bare Ru(0001), reaction PhSH → S* + C6H5* + H* (in which further bonds part too; PhSH = benzenethiol), 1.01 nm² cell
functional: r2SCAN+rVV10
Bader charge of the reacting Ru atom at the transition state: 0.12 e
Bader charge of the reacting S atom at the transition state: -0.10 e
Bader charge of the reacting C atom at the transition state: -0.18 e

Si₂Cl₆ on clean MgO(100), adsorbed without dissociation, 0.71/nm²
functional: HSE06-D3//r2SCAN+rVV10
remark: not checked against measurements; a bond of the surface opens
adsorption energy, negative when adsorption is favourable: -2.38 eV

I atom transfer from adsorbed SiI₂CH₃ to the Si-terminated C54-TiSi₂(111) surface, leaving SiICH₃*
functional: rev-vdW-DF2
r(Si···I) of the scissile bond in the transition structure: 3.30 Å
TS imaginary mode frequency with a frozen slab (absolute value): 27 cm^-1
net QTAIM charge on the adsorbate in the transition state: -0.48 e
ΔE_ZPE‡ for the forward reaction: -0.02 eV

tetragonal HfSiO₄ (hafnium(IV) silicate) (I4₁/amd), V_O–V_O pair, charge +1, spin 1/2, about C2v symmetry, nucleus: O with 1 Si at 1.65 Å and 2 Hf at 2.10 to 2.25 Å, 3.81 Å from the atom with the most spin, mean of 2 alike
functional: DD-PBE0 on HSE06 geometries
Fermi contact hyperfine coupling a_iso of ¹⁷O: -4.39 MHz
¹⁷O axial hyperfine parameter b with A∥ = a + 2b: -1.52 MHz
site spin magnetisation (Voronoi-cell integration): 0.033 electrons